At the r²SCAN level, tetragonal Ca₄In₁₆Ni₃ [P4/mmm, #123] shows a plasma frequency ωp of 3.24 eV, a root-mean-square Fermi velocity of 4.94 ×10⁵ m/s, a ρ·λ of 25.3 ×10⁻¹⁶ Ω m², a plasma frequency along the direction where it is lowest of 3.05 eV, a maximum plasma frequency of 3.33 eV and a ρλ along the most favorable axis of 24.5 ×10⁻¹⁶ Ω m².

At the r²SCAN level, tetragonal Ir₅Sn₇ [I4mm, #107] shows a plasma frequency ωp of 2.68 eV, a root-mean-square Fermi velocity of 3.94 ×10⁵ m/s, a ρ·λ of 29.2 ×10⁻¹⁶ Ω m², a plasma frequency along the direction where it is lowest of 2.21 eV, a maximum plasma frequency of 2.88 eV and a ρλ along the most favorable axis of 25.9 ×10⁻¹⁶ Ω m².